First-principles data

At the revTPSS level, MgCu4Sn (F-43m) (at 4 GPa) (remark: doubtful) shows a density of electronic states g(E) within roughly 0.2 eV on either side of the Fermi level of 0.148 states/eV per atom.